[HSE06] Mo-substitutional Pt in freestanding ML 2H-MoTe2 (remark: such sites, shapes and spins missed their lab check): distance from the Pt atom to its nearest neighbour, Te (charge -1) = 2.60 Å, Bader charge of the Pt atom (charge -1) = -0.57 e, distance from the Pt atom to its nearest neighbour, Te (charge -2) = 2.59 Å, Bader charge of the Pt atom (charge -2) = -0.57 e
[harmonic transition-state theory on rev-vdW-DF2] reaction Ni(Me-amd)* + H* → Ni* + HMe-amd* on Ni/Si-terminated NiSi(111), HMe-amd: N,N'-dimethylacetamidine, Me-amd: N,N'-dimethylacetamidinate (remark: this method missed its lab check on barriers; the saddle is only one stage's, and another may be higher; DFT didn't follow the whole path): log10 of the forward rate constant in s⁻¹ (200 °C, per site at unit coverages) = -2.4, log10 of the forward rate constant in s⁻¹ (300 °C, per site at unit coverages) = 0.3, log10 of the forward rate constant in s⁻¹ (400 °C, per site at unit coverages) = 2.2, log10 of the backward rate constant in s⁻¹ (300 °C, per site at unit coverages) = 4.7
[r²SCAN] metal–insulator–metal stack of a-Ta2O5 between TiN(001) electrodes, with 5.2 more O atoms per nm² (remark: one small model of the interface): number of Bader electrons gained by the electrode per interface area = -5.42 per nm²
[LC-ωPBE-D3(BJ)/SMD//B3LYP-D4] Si-O bond breaking by F⁻(aq) in SiO2 modeled as a Si(OH)3-OSiH3 cluster, 3 further explicit waters, etchant at 1 mol/L, associative path (remark: this method missed its lab check): Gibbs energy barrier at 25 °C (largest rise from the reactants or any minimum reached first) = 68.0 kJ/mol, log10 of the Eyring rate per bond in s⁻¹ (25 °C, 1 mol/L of etchant) = 0.9
[r2SCAN+rVV10] bare W(110), reaction [C2H5S]* + HfCl4 → Cl* + [C2H5S]HfCl3* at a full inhibitor layer of diethyl sulfide (bound by Et2S → C2H5S* + C2H5*; 2.7 per nm²), 1.48 nm² cell (remark: not checked against measurements; an unconfirmed saddle): transition-state energy (relative to the separated reactants) = -0.65 eV
[HSE06 ΔSCF on r2SCAN+rVV10 geometries] (101)-oriented α-cristobalite SiO2 with a single-silanol surface concentration of 4.9 × 10¹⁴ cm⁻², C atom (in C3H7Cl2Si; bonded to 2 H and 2 C) of the adsorbed product of the step O-H* + Si(nPr)Cl3 → O-Si(nPr)Cl2* + HCl, coverage 0.61 per nm² (remark: its lab check passed, but had no case like this; the product may have lower forms): core-level C 1s binding energy (from the vacuum level of the adsorbate-free surface, calibrated to one measured line) = 290.44 eV
[rev-vdW-DF2//r2SCAN+rVV10] bare Ru(0001), reaction Ta(NtBu)(NMe2)3 → Ta(NMe2)3* + NtBu* (Ta(NtBu)(NMe2)3 = (tert-butylimido)tris(dimethylamido)tantalum), 1.01 nm² cell (remark: r2SCAN+rVV10 missed its lab check on barriers; crowded by its periodic images): activation barrier (from the adsorbed state) = 0.74 eV, transition-state energy (relative to the separated reactants) = -2.54 eV
[rev-vdW-DF2] MoCl5 adsorbed on Mo/Si-terminated tetragonal MoSi2(110): zero-point energy change on adsorption = 0.03 eV, net Bader charge on the adsorbate = -1.35 e, work function change on adsorption (one adsorbate per 1.25 nm²) = 1.37 eV, highest harmonic wavenumber of the adsorbate = 343 cm-1
[DD-PBE0 on r2SCAN+rVV10 geometries] TiO2:Ge (rutile, 1 Ge_Ti in 8 f.u.), (101) film clamped to the lattice of IrO2, space group P-1 (remark: not checked against measurements): computed band gap = 3.1 eV
[r²SCAN] a-InGaZnO4, H atom (of a hydroxyl; nearest O at 0.971 and 1.96 Å; its O has Ga at 2.02 Å (which has 5 O), Ga at 2.08 Å (4 O), Zn at 2.10 Å (5 O)) at an O vacancy holding two H (charge +2; as one H on metal and a hydroxyl; the missing O was bonded to 1 In and 2 Ga; nearest metals Ga at 1.9 Å, Ga at 2.1 Å, In at 2.3 Å, Zn at 2.9 Å and Zn at 3.1 Å) (remark: such values missed their lab check, which had only other elements; a learned potential made the glass; includes a lasting rearrangement of the glass): quadrupole coupling C_Q of ²H = 0.277 MHz, field-gradient asymmetry η = 0.04
[r2SCAN+rVV10] clean (111) facet of bixbyite-structured In2O3, surface In atom (bonded to 5 O, and to Cl of the adsorbate; 0.9 Å below the adsorbate-free surface's top heavy atom; one of 2 alike) beside reacted MoO2Cl2 (split into ClMoO2 (on In and O) and Cl (on In)), coverage 0.56 per nm² (remark: other products may be lower): shortest bond length In-O = 2.11 Å, longest bond length In-O = 2.22 Å, bond length In-Cl (to the adsorbate) = 2.73 Å
[HSE06 on r2SCAN+rVV10 geometries] polar orthorhombic (Pca21) ZrO2 with Gd on 6.25% of the cation sites and compensating vacancies on 1.56% of the O sites, (111) film at +2% biaxial strain, one quasi-random Zr30Gd2O63 cell, lowest unconstrained path found for polarization reversal in 32 formula units (remark: not checked against measurements): switching barrier = 0.5 meV per formula unit